Computed values

[DFT-PBE] monoclinic MoTi3ZrHfN6 [Cm] (remark: doubtful: it includes the strain energy of another functional's geometry): Hf2Ti3MoN6–Zr2Ti3MoN6 mixing energy (Cm endmembers as reference) = -0.903 meV/atom